NbCoAl5 (P4/mmm), neutral Nb vacancy, 28-atom cell, from the pure elements by TM (remark: doubtful: it includes the strain energy of another functional's geometry) → ΔEf 1.03 eV
Ga5 In1 Sr5 (P-6m2), La_Sr defect (5-fold site), sublattice concentration 1/15 by optB88-vdW (remark: doubtful: it includes the strain energy of another functional's geometry) → energy of substitution -0.16 eV
Cu1 In3 Sr1 (I4mm), Ag_Cu defect, sublattice concentration 1/5 by vdW-DF-C09 → density of states within about 0.4 eV of the Fermi energy 0.389 states/eV per atom
Sn1 Y1 Zn1 (P6_3/mmc), Bi_Sn defect, sublattice concentration 1/12 by r2SCAN meta-GGA → density of states within about 0.4 eV of the Fermi energy 0.221 states/eV per atom
Ir1 O6 Sr3 (C2/m) by MS0 → largest local spin magnetic moment μ_spin 1.625 μB
titanium monosulphide (TiS) (P6_3/mmc), C_S defect, sublattice concentration 1/18 by GGA-PBEsol → density of states within about 0.4 eV of the Fermi energy 0.574 states/eV per atom
Fe3 La1 Ta2 (P4/mmm), (110) slab, 4.3 Å thick film by GGA-PBEsol → workfunction 3.50 eV
Mn1 O4 Ti1 (P2/c) by HSE06 hybrid DFT (remark: not the ground state) → largest local spin magnetic moment μ_spin 2.725 μB
B3 Ru2 (P6_3/mmc), Sc_Ru defect, sublattice concentration 1/16 by DFT-LDA → density of states within about 0.4 eV of the Fermi energy 0.248 states/eV per atom
Ca3Cu2O5 (Immm) by r2SCAN meta-GGA → density of states within about 0.2 eV of the Fermi energy 0.222 states/eV per atom
rhombohedral BiAlO3 (R3c), Rh_Bi defect, sublattice concentration 1/8 by HSE06 hybrid DFT → calculated largest Eg near the Fermi energy 3.481 eV, calculated HOMO-LUMO gap 3.481 eV
HfMoFe4 (F-43m) by PBEsol+DMFT → largest lasting magnetic moment of any d shell in the paramagnetic regime 1.001 μB, maximum instantaneous local moment of a d shell 2.068 μB
Cd2 Hg1 Se2 Te1 (Cm), (010) slab, 4.4 Å thick film by r2SCAN meta-GGA → E_surf 0.22 J/m²
Mo4 Ta5 (I4/mmm), (100) slab, 4.8 Å thick film by GGA-PBEsol → E_surf 3.67 J/m²
C1 Hf2 N2 Nb1 (I4mm), (110) slab, 11.2 Å thick film by HSEsol → workfunction 2.78 eV
Al1 Te2 Y6 (P-62m), (10-10) slab, 7.1 Å thick film by PET-OMat-S (machine-learned potential) → E_surf 0.58 J/m²
Al9 Ca2 La1 (R-3m), Sr_Ca defect, sublattice concentration 1/8 by r²SCAN+SOC → density of states within about 0.4 eV of the Fermi energy 0.414 states/eV per atom
rock-salt scandium monoselenide (Fm-3m), Li_Sc defect, sublattice concentration 1/16 by r2SCAN meta-GGA → density of states within about 0.4 eV of the Fermi energy 0.566 states/eV per atom
Sc6Ge2PTe3 (C2/m) by HSE12s → density of states within about 0.4 eV of the Fermi energy 0.213 states/eV per atom
N5 Nb7 Ta1 (Amm2), V_Nb[0] defect (site 1 of 4), supercell size: 26 atoms by r²SCAN+SOC → density of states within about 0.4 eV of the Fermi energy 0.481 states/eV per atom
Cr1 Se4 Te2 W2 (P3m1), V_Cr[0] defect, supercell size: 36 atoms, reference: pure elements by mBEEF (remark: doubtful: it includes the strain energy of another functional's geometry) → ΔEf -0.41 eV
C1 N4 Nb1 W4 (P3m1) by MACE-MPA-0 (machine-learned potential) → formation energy from the elements -0.32 eV atom⁻¹
Hg1 Mg2 Te4 Zn1 (Pm) by r2SCAN meta-GGA → Voigt–Reuss–Hill shear modulus 15.71 GPa, isotropic Young's modulus in the Voigt–Reuss–Hill (VRH) scheme 41.75 GPa, maximum phonon frequency at Γ (simulation cell) 272.4 1/cm, ΔH_mix relative to MgHgTe2 (Pmn21) and MgZnTe2 (Pmn21) 2.208 meV per atom, ν_VRH 0.329, speed of sound (longitudinal, polycrystalline) 3.434 km/s
Co2 Pr1 Si2 (I4/mmm), (100) slab, 3.9 Å thick film by GGA-PBEsol → E_surf 2.01 J/m²